Calculated properties

monoclinic Mg₃La₄ [P2/m], neutral La vacancy (14-fold site), 28-atom cell, Mg-rich by SCAN+rVV10 (remark: doubtful: it includes the strain energy of another functional's geometry) → formation enthalpy 0.87 eV
tetragonal Y₄ScSe₄ (110) surface [I4/m], 18.5 Å film by r2SCAN → average nearest-neighbor distance 2.756 Å, separation of the film's two opposite outermost atomic planes 17.45 Å, minimum nearest-neighbour distance 2.683 Å
orthorhombic Co₇Ge [Pmm2], neutral Co on the Ge site, 32-atom cell by r2SCAN → average outward movement of the atoms coordinating the defect site -0.035 Å, largest atomic shift in the host crystal 0.055 Å
orthorhombic Ba₃Sr₃Mg₂ (100) surface [Immm], 8.9 Å film by PBEsol → vacuum work function 2.55 eV
tetragonal MgZnO₂ [P-42₁m], neutral Zn vacancy (site 1 of 2), 32-atom cell by PBEsol (remark: doubtful: the cell isn't fully relaxed) → calculated width of the largest electronic gap close to E_F 1.712 eV, calculated E_LUMO − E_HOMO 0.047 eV [measured: Mg0.5Zn0.5O (alloy): band gap = 4.5 eV (film, metastable solid solution)]
monoclinic HfSe₃ [P2₁/m], two-dimensional (2D) nanosheet, 1 layer by rVV10 → E_vac − E_CBM 5.09 eV
AgAs2 [P21/c], (100) surface, 11.7 Å film by PBEsol → E_surf 0.32 J/m^2
KCrS2 [P-3m1], (11-20) surface, 7.2 Å film by PBEsol → VBM depth below vacuum 3.13 eV
trigonal ScGa₂Al₃N₆ [P3m1], O-for-N substitution (site 4 of 6), 1 in 18 by PBEsol → substitution energy E_sub -0.77 eV
tetragonal Zr₄VCN₄ (110) surface [I4mm], 4.5 Å film by HSE06 (remark: doubtful: it includes the strain energy of another functional's geometry) → E_surf 1.59 J/m^2
monoclinic Ta₆SbAs₈P₃ [Cm], middle pair by SevenNet-0 (machine-learned potential) → binding energy E_b of the defect pair (negative for attraction) 0.010 eV
BaPt4Al6 [P-6m2], neutral Al vacancy (11-fold site), 33-atom cell by PBEsol → density of states within about 0.4 eV of the Fermi energy 0.395 states/eV per atom
hexagonal Ta₄GaC₃ [P6₃/mmc] by r2SCAN → lattice constant a 3.137 Å, c 23.81 Å
tetragonal SrSc₄Zn₅ (101) surface [P4/mmm], 10.0 Å film by PET-OMat-S (machine-learned potential) → E_surf 1.09 J/m^2
hexagonal WMoS₃Se [P-6m2], vanadium-for-W substitution (site 2 of 2), 1 in 6 by PBEsol0 (remark: doubtful) → total magnetization of the cell 0.500 μB, largest atomic spin magnetic moment 0.457 μB
ZrSe3 [P21/m] by r2SCAN → calculated width of the largest electronic gap close to E_F 0.628 eV, calculated E_LUMO − E_HOMO 0.628 eV [measured: optical gap = 1.25 eV (ZrSe3 type)]
orthorhombic Y₂LuSc₃Pd₆ [Immm] by HSE12s → calculated bandgap 0.00 eV
tetragonal Zr₂Ti₂PdAu [I-4m2] by r2SCAN+SOC → density of states within about 0.4 eV of the Fermi energy 0.695 states/eV per atom, ΔH_mix relative to Zr₄PdAu (P4/mmm) and Ti₄PdAu (P4/mmm) 39.86 meV/atom
B2 RuSi, Re-for-Si substitution, 1 in 16 by LDA (VWN) → density of states within about 0.4 eV of the Fermi energy 0.315 states/eV per atom, spin polarization near the Fermi level 11.13 %, total magnetization of the cell 2.022 μB, largest atomic spin magnetic moment 1.200 μB
monoclinic MnFe₃PdNi [Pm], Co-for-Pd substitution, 1 in 6 by HSE12s → density of states within about 0.4 eV of the Fermi energy 0.274 states/eV per atom, spin polarization near the Fermi level -25.18 %
tetragonal CsTlCdTiO₄ [I-4] by MACE-MPA-0 (machine-learned potential) (remark: doubtful: the cell and its end members may not have kept one structure) → ΔH_mix relative to Cs₂CdTiO₄ (I-4) and Tl₂CdTiO₄ (I-4) 9.279 meV/atom
chi-Fe₅C₂ (001) surface, 4.9 Å film by r2SCAN (remark: doubtful) → vacuum work function 4.16 eV
monoclinic Ca₃Pt₄Si₂ [C2/m], neutral Pt vacancy (3-fold site), 27-atom cell by AM05 → density of states within about 0.4 eV of the Fermi energy 0.479 states/eV per atom
rhombohedral CaAu₂Al (11-20) surface [R-3m], 6.7 Å film by HSE06 (remark: doubtful: it includes the strain energy of another functional's geometry) → E_surf 0.90 J/m^2